compound & system & theory & remark & quadrupole coupling C_Q of ¹⁷O [MHz] & field-gradient asymmetry η \\
\hline
a-InGaZnO₄ & O atom (of a hydroxyl; neighbours Ga at 1.89 Å (which has 4 O), Ga at 1.92 Å (4 O); H at 1.003 Å; 1.0 Å from the defect) at interstitial H (charge -1; as a hydroxyl; nearest metals Ga at 2.3 Å, In at 2.4 Å, Ga at 2.4 Å, Ga at 2.6 Å and In at 3.0 Å) & HSE06 on r2SCAN geometries & such values missed their lab check; a learned potential made the glass; metals trap two of the electrons, and in HSE06 such forms are almost never as stable as charge +1; includes a lasting rearrangement of the glass & 5.25 & 0.62 \\